Calculated properties

HfSi5N8 in Pm, #6 was studied in PBE, where its theoretical energy band gap equals 2.88 eV.

PdAg5Sn2 in Pmm2, #25 (+3% biaxial (100) strain at constant perpendicular cell length) was studied in PBE, where its theoretical energy band gap equals 0.00 eV.